Computed values

[HSE06 on r2SCAN geometries] low-density amorphous InGaZnO4 (4.75 g/cm³), In atom (bonded to 4 O; 3.24 Å from the defect) at interstitial H (charge +1; as a hydroxyl; nearest metals Zn at 2.5 Å, In at 2.6 Å, Zn at 2.6 Å, In at 2.8 Å and In at 3.0 Å) (remark: such values missed their lab check, which had only other elements; a learned potential made the glass): ¹¹⁵In C_Q = 355 MHz